Calculations on an isolated slab with 6 metal-atom layers built from bulk P21/c Hf₀.₅Zr₀.₅O₂ in the (001) orientation (Hf and Zr ordered on alternate planes, bare slab biaxially strained by -3%) with one-shot HSE06 on r2SCAN+rVV10 orbitals and geometries (remark: not checked against measurements; the k-mesh can miss a band edge) yield an ionization energy (IE) on the side with the higher vacuum energy of 8.41 eV, an ionization energy (IE) on the side with the lower vacuum energy of 8.30 eV, an E_EA on the high-vacuum-level side of the film of 3.18 eV, a lower-vacuum-level-side electron affinity of 3.07 eV and a calculated bandgap energy (counting any surface states) of 5.23 eV. Calculations on a free-standing (100) film of 7 cation layers cut from body-centred tetragonal (P42/mnm) AlN (clean slab, indexed to a 5.3 × 5.3 × 3.1 Å bulk cell) with one-shot HSE06 on r2SCAN+rVV10 orbitals and geometries (remark: this method missed its lab check; the k-mesh can miss a band edge) yield a mean bulk-based ionization potential (IP) of the top and bottom surfaces of 6.78 eV. With r2SCAN+rVV10, we obtain for a T-phase (P42/nmc) ZrO₂ (101) film with 5 layers of metal ions and vacuum on both sides (hkl in the 3.6 × 3.6 × 5.2 Å cell setting, 1×2 surface supercell, pristine surfaces) (remark: the same calculation in HSE06 missed its lab check; the k-mesh can miss a band edge) a mean bulk-based ionization potential (IP) of the top and bottom surfaces of 7.54 eV. Calculations on a free-standing α-PbO₂-type (Pbcn) SnO₂(110) slab with 5 cation layers (clean slab, indexed to a 4.7 × 5.7 × 5.2 Å bulk cell) with one-shot HSE06 on r2SCAN+rVV10 orbitals and geometries (remark: not checked against measurements; the k-mesh can miss a band edge) yield an average ionization potential of the two surfaces of 8.31 eV. Calculations on a free-standing (001) film of 6 cation layers cut from monoclinic (P21/c) HfO2 (with 2 HCl taken up on each face per 26 Å² cell) with one-shot HSE06 on r2SCAN+rVV10 orbitals and geometries (remark: not checked against measurements; sensitive to the arrangement of H; the k-mesh can miss a band edge) yield an average ionization potential of the two surfaces of 8.76 eV, an E_vac − E_CBM averaged over both faces of 3.84 eV and a calculated bandgap energy (counting any surface states) of 4.92 eV. With one-shot HSE06 on r2SCAN+rVV10 orbitals and geometries, we obtain for a free-standing (100) film of 8 cation layers cut from brookite (Pbca) TiO2 (indexed on a 9.2 × 5.4 × 5.1 Å cell, bare) (remark: this method missed its lab check; the k-mesh can miss a band edge) a mean bulk-based ionization potential (IP) of the top and bottom surfaces of 8.70 eV. With one-shot HSE06 on r2SCAN+rVV10 orbitals and geometries, we obtain for a wurtzite GaN (112̄0) slab model (space group P63mc, 10 cation layers, no substrate) (relaxed in-plane lattice parameters, as-cut surface areas, clean surfaces) (remark: not checked against measurements; the k-mesh can miss a band edge) an average ionization potential of the two surfaces of 6.66 eV, an E_vac − E_CBM averaged over both faces of 3.63 eV and a calculated bandgap energy (counting any surface states) of 3.03 eV. With r2SCAN+rVV10, we obtain for an isolated slab with 6 metal-atom layers built from bulk P21/c Hf₀.₅Zr₀.₅O₂ in the (1̄11) orientation (Hf and Zr in alternate planes, bare, doped with 2 Y for Hf and 1 O vacancy per 44 Å² cell, dopants in the second cation layer) (remark: not checked against measurements; includes a move of the O vacancy to the surface; the k-mesh can miss a band edge) an E_vac − E_VBM at the surface closest to the dopants of 6.04 eV, a VBM depth below the far-side vacuum level of 6.82 eV, a surface electron affinity on the side of the slab closer to the dopants of 2.17 eV, a depth of the conduction band minimum below the vacuum level of the far face of 2.95 eV and a calculated bandgap energy (counting any surface states) of 3.87 eV.